r²SCAN+rVV10 and r²SCAN run on InZnAsTe [R3m] (remark: signs depend on the cell's orientation) finished: piezoelectric charge constant (d15) = 1.4 pC/N, piezoelectric charge constant (d22) = 0.4 pC/N, piezoelectric charge constant (d31) = 0.1 pC/N, piezoelectric charge constant (d33) = -0.9 pC/N
r²SCAN+rVV10 and r²SCAN run on C2H6N4O4PRb [Fdd2] (remark: signs depend on the cell's orientation) finished: piezoelectric charge constant (d15) = -6.0 pC/N, piezoelectric charge constant (d24) = -5.2 pC/N, piezoelectric charge constant (d31) = 2.0 pC/N, piezoelectric charge constant (d32) = -0.9 pC/N, piezoelectric charge constant (d33) = -3.6 pC/N
r²SCAN+U and HSE06 run on V3HfO9 [Cc] (remark: signs depend on the cell's orientation) finished: piezoelectric charge constant (d11) = -2.8 pC/N, piezoelectric charge constant (d12) = -1.1 pC/N, piezoelectric charge constant (d13) = 0.0 pC/N, piezoelectric charge constant (d15) = -2.3 pC/N, piezoelectric charge constant (d24) = -0.3 pC/N, piezoelectric charge constant (d26) = 2.0 pC/N
r²SCAN+U and HSE06 run on AlNi2YSr2O7 [Ima2] (remark: signs depend on the cell's orientation) finished: piezoelectric charge constant (d15) = 0.6 pC/N, piezoelectric charge constant (d24) = -1.0 pC/N, piezoelectric charge constant (d31) = 2.8 pC/N, piezoelectric charge constant (d32) = -0.9 pC/N, piezoelectric charge constant (d33) = -2.3 pC/N
r²SCAN+rVV10 and r²SCAN run on PrKSiSe4 [P21] (remark: signs depend on the cell's orientation) finished: piezoelectric charge constant (d34) = -3.8 pC/N, piezoelectric charge constant (d36) = 2.5 pC/N
r²SCAN+U and HSE06 run on Ca3Cr2O8 (calcium chromate(V)) [C2] (remark: signs depend on the cell's orientation) finished: piezoelectric charge constant (d14) = 1.3 pC/N, piezoelectric charge constant (d16) = 22.4 pC/N, piezoelectric charge constant (d21) = 11.2 pC/N, piezoelectric charge constant (d22) = -8.6 pC/N, piezoelectric charge constant (d23) = -1.3 pC/N, piezoelectric charge constant (d25) = 9.4 pC/N
r²SCAN+U and HSE06 run on InGaCr2O6 [R3] (remark: signs depend on the cell's orientation) finished: piezoelectric charge constant (d11) = -1.5 pC/N, piezoelectric charge constant (d14) = -0.1 pC/N, piezoelectric charge constant (d15) = 2.3 pC/N, piezoelectric charge constant (d22) = 1.3 pC/N, piezoelectric charge constant (d31) = 1.5 pC/N, piezoelectric charge constant (d33) = -4.0 pC/N
DFT (r2SCAN) run on BiYCa2O6 [R3] (remark: signs depend on the cell's orientation) finished: piezoelectric charge constant (d11) = -0.2 pC/N, piezoelectric charge constant (d14) = 0.4 pC/N, piezoelectric charge constant (d15) = 5.3 pC/N, piezoelectric charge constant (d22) = 0.3 pC/N, piezoelectric charge constant (d31) = -2.0 pC/N, piezoelectric charge constant (d33) = 7.0 pC/N
DFT (r2SCAN) run on ZnCu2SiTe2Se2 [C2] (remark: signs depend on the cell's orientation) finished: piezoelectric charge constant (d14) = 1.4 pC/N, piezoelectric charge constant (d16) = -1.0 pC/N, piezoelectric charge constant (d21) = -0.1 pC/N, piezoelectric charge constant (d22) = 0.2 pC/N, piezoelectric charge constant (d23) = 0.2 pC/N, piezoelectric charge constant (d25) = 1.6 pC/N
r²SCAN+rVV10 and r²SCAN run on MgGaAlTe2Se2 [C2] (remark: signs depend on the cell's orientation) finished: piezoelectric charge constant (d34) = -2.8 pC/N, piezoelectric charge constant (d36) = 0.6 pC/N
r²SCAN+rVV10 and r²SCAN run on AlInMgTe4 [I-4] (remark: signs depend on the cell's orientation) finished: piezoelectric charge constant (d14) = 5.0 pC/N, piezoelectric charge constant (d15) = 0.9 pC/N, piezoelectric charge constant (d31) = -1.2 pC/N, piezoelectric charge constant (d36) = 6.7 pC/N
DFT (r2SCAN) run on CdAg4Ge2S7 [Cc] (remark: signs depend on the cell's orientation) finished: piezoelectric charge constant (d31) = 6.5 pC/N, piezoelectric charge constant (d32) = -3.2 pC/N, piezoelectric charge constant (d33) = -5.3 pC/N, piezoelectric charge constant (d35) = 11.9 pC/N
DFT (r2SCAN) run on BaCu2SnS4 (copper barium tin sulfide) [C2] (remark: signs depend on the cell's orientation) finished: piezoelectric charge constant (d14) = 8.5 pC/N, piezoelectric charge constant (d16) = -3.1 pC/N, piezoelectric charge constant (d21) = -1.6 pC/N, piezoelectric charge constant (d22) = 0.1 pC/N, piezoelectric charge constant (d23) = -0.7 pC/N, piezoelectric charge constant (d25) = 15.9 pC/N
r²SCAN+rVV10 and r²SCAN run on TiHfS6 [Pm] (remark: signs depend on the cell's orientation) finished: piezoelectric charge constant (d31) = -0.4 pC/N, piezoelectric charge constant (d32) = -0.1 pC/N, piezoelectric charge constant (d33) = 2.0 pC/N, piezoelectric charge constant (d35) = -0.3 pC/N
r²SCAN and HSE06 run on GaMnCuS3 [Cm] (remark: signs depend on the cell's orientation) finished: piezoelectric charge constant (d11) = 2.1 pC/N, piezoelectric charge constant (d12) = -0.3 pC/N, piezoelectric charge constant (d13) = -1.7 pC/N, piezoelectric charge constant (d15) = 1.6 pC/N, piezoelectric charge constant (d24) = 1.4 pC/N, piezoelectric charge constant (d26) = -4.3 pC/N
r²SCAN+U and HSE06 run on C-type iron(III) metaphosphate (remark: signs depend on the cell's orientation) finished: piezoelectric charge constant (d31) = -0.2 pC/N, piezoelectric charge constant (d32) = 0.4 pC/N, piezoelectric charge constant (d33) = -0.3 pC/N, piezoelectric charge constant (d35) = -0.4 pC/N